Calculated properties

aqueous [Ni(HO2)3(H2O)3]⁻ ion, octahedral, triplet, ligand bound by 3 O, protonated at O ×3; ligand, in any protonation state: peroxide by ωB97M-V/SMD//B3LYP-D4 with no outer waters -> lowest Wiberg bond order from Ni to the ligand's O 0.23, highest Wiberg bond order from Ni to the ligand's O 0.24, WBI_min(Ni–OH2) 0.12, maximum Ni–OH₂ Wiberg bond index 0.14